Simulation summary

At the r2SCAN+rVV10, under hydrostatic pressure level, Cs3VTe4 (Pnma, No. 62) shows a bulk modulus under hydrostatic pressure of 14 GPa.